First-principles data

Compound	Space group	Case	Functional	Result
Hg11ZnS12	P1, no. 1	-	r2SCAN	incompressibility 19 GPa
Ba9Bi4C6H6Te4I5F17	P3, no. 143	-	rev-vdW-DF2	volume 21.9 Å^3/atom
ScSbO4	P2/c, no. 13	-	HSE06	computed energy band gap 4.76 eV
rhombohedral Al4C3	-	-	G0W0@r²SCAN	n-type Fermi surface complexity factor Nv*K* from G0W0 3.8; me* (G0W0, lightest direction) 0.29 m_0; G0W0 electron effective mass along the heaviest direction 0.92 m_0; assured Fermi surface complexity factor for electrons from G0W0 3.8; assured conduction-band density of states effective mass in the G0W0 approximation 0.90 m_0
Cu2TaNb3O11	C2/c, no. 15	-	r²SCAN+U	enthalpy of formation -2.58 eV per atom
V3CAs	Cmcm, no. 63	-	r2SCAN	enthalpy of formation -0.60 eV per atom
NdNiGe3	Cmmm, no. 65	-	r2SCAN	Fermi velocity (RMS average) 6.49 10⁵ m/s; ωp,mid/ωp,min 1.8
Cu2ZnSiSe4	I-4	temperature: 300, mass of: Zn, mass: 114.8	Boltzmann equation in r²SCAN, with Zn's mass set to 114.8	coherence fraction κC/(κP + κC) at 300 K from r2SCAN BTE calculations with one element's mass modified 2.47 %; relative weight of four-phonon processes in the scattering of heat-conducting phonons at 300 K after changing the mass of one atomic species (r2SCAN Boltzmann transport) 12.4 %; mean free path above which phonons carry half of the heat at 300 K (Boltzmann transport equation, r²SCAN, altered mass for one element) 178.8 nm; a-axis lattice thermal conductivity κ_lat at 300 K with mass substitution on one element (r2SCAN, phonon BTE) 4.73 W/(m K); phonon thermal conductivity along the b axis at T = 300 K from r²SCAN Boltzmann transport calculations with the mass of one atomic species modified 4.73 W/(m K); κph ∥ c (300 K, phonon BTE, DFT-r2SCAN, modified mass for one element) 4.84 W/(m K)